PBE run on Ta3W2Al3B (P6_3/mcm, #193) finished: magnetic moment = 0.00 μB per atom
r2SCAN run on ScOsZn (Cmcm, #63) finished: magnetic moment = 0.00 μB per atom
r2SCAN run on LuB6 (Pm-3m, #221) finished: magnetic moment = 0.00 μB per atom
PBE run on YV2Si2 (I4/mmm, #139) finished: magnetic moment = 0.00 μB per atom
r2SCAN+rVV10 run on Rb4SrAs2 (Pnma, #62) finished: magnetic moment = 0.00 μB per atom
PBE+U run on KCr2OF5 (P4/mmm, #123) finished: magnetic moment = 0.00 μB per atom
r2SCAN run on Li2CrN2 (P-3m1, #164) finished: magnetic moment = 0.40 μB per atom
r2SCAN run on Mg2CdWN4 (Pmn2_1, #31) finished: magnetic moment = 0.00 μB per atom